Pt4LiTe4 (R-3m)
functional: r2SCAN+D4
density: 11.05 g/cm^3
signed distance to the hull of all other phases (positive above): 22 meV per atom
density of states at the Fermi level: 0.37 per eV per atom

Be2Si4C5 (R3m)
functional: r²SCAN
density: 3.00 g/cm^3
cohesive energy: 5.96 eV per atom
density of states at the Fermi level: 0.054 per eV per atom

Ga2In2ZnO7 (P63mc)
functional: r²SCAN
density: 6.53 g/cm^3
signed distance to the hull of all other phases (positive above): 28 meV per atom
cohesive energy: 4.57 eV per atom

vanadium dioxyfluoride (Cc)
functional: r2SCAN+U
density: 3.48 g/cm^3
signed distance to the hull of all other phases (positive above): 4 meV per atom

Mn2Cu4Ga9 (P-3m1)
functional: r²SCAN
density: 7.30 g/cm^3
signed distance to the hull of all other phases (positive above): 43 meV per atom
cohesive energy: 3.27 eV per atom
density of states at the Fermi level: 0.26 per eV per atom

MgK6Cl8 (Fm-3m)
functional: r²SCAN
density: 1.90 g/cm^3
signed distance to the hull of all other phases (positive above): 14 meV per atom
cohesive energy: 3.36 eV per atom

GaIn2O4 (Fd-3m)
functional: r2SCAN+rVV10
density: 6.70 g/cm^3
signed distance to the hull of all other phases (positive above): 213 meV per atom
cohesive energy: 4.51 eV per atom
density of states at the Fermi level: 0.19 per eV per atom

GaLi3Ge2 (Cmcm)
functional: rev-vdW-DF2
density: 3.91 g/cm^3
signed distance to the hull of all other phases (positive above): 50 meV per atom
density of states at the Fermi level: 0.24 per eV per atom

Al2HfTi5N9H2 (P3m1)
functional: r²SCAN
density: 5.35 g/cm^3
signed distance to the hull of all other phases (positive above): 58 meV per atom
cohesive energy: 6.05 eV per atom
density of states at the Fermi level: 0.24 per eV per atom

strontium hafnate (R-3c)
functional: r²SCAN
density: 7.61 g/cm^3
signed distance to the hull of all other phases (positive above): -44 meV per atom
cohesive energy: 6.98 eV per atom
experiment: SrHfO3 (orthorhombic perovskite, Pnma): density 7.6 g/cm³

Ca2SnGeTe4 (Cm)
functional: r2SCAN+rVV10
density: 5.16 g/cm^3
signed distance to the hull of all other phases (positive above): 29 meV per atom
cohesive energy: 3.77 eV per atom

anatase-type tin dioxide
functional: r²SCAN
density: 6.13 g/cm^3
signed distance to the hull of all other phases (positive above): 86 meV per atom
cohesive energy: 4.76 eV per atom
experiment: SnO2 (P42/mnm): cohesive energy 4.76 eV per atom (heats of formation); SnO2 (rutile, P42/mnm): density 6.85 g/cm³

Al2Li2Sb2O9 (P-3c1), treated as non-magnetic
functional: r²SCAN
density: 5.20 g/cm^3
cohesive energy: 5.01 eV per atom

WVNbZrO10 (P2)
functional: r2SCAN+rVV10
density: 5.07 g/cm^3
signed distance to the hull of all other phases (positive above): 88 meV per atom
cohesive energy: 6.66 eV per atom

AlLiGe7 (P-43m)
functional: r²SCAN
density: 4.66 g/cm^3
signed distance to the hull of all other phases (positive above): 46 meV per atom
cohesive energy: 3.66 eV per atom
density of states at the Fermi level: 0.01 per eV per atom

Sn3SbAs2 (I4/mmm)
functional: r2SCAN+rVV10
density: 6.88 g/cm^3
signed distance to the hull of all other phases (positive above): 33 meV per atom
cohesive energy: 3.26 eV per atom
density of states at the Fermi level: 0.33 per eV per atom